DFT results

| crystal | space group | system | method | result |
|---|---|---|---|---|
| ZrCuSiAs | P4/nmm | (102) surface, slab: large | BEEF-vdW, on RPBE's structures | BEEF-vdW oxygen adsorption energy E_ads -1.66 eV |
| cubic HfRh3B | Pm-3m, No. 221 | (310)-oriented surface | GGA-PBEsol | surface energy γ 2.51 J/m2 |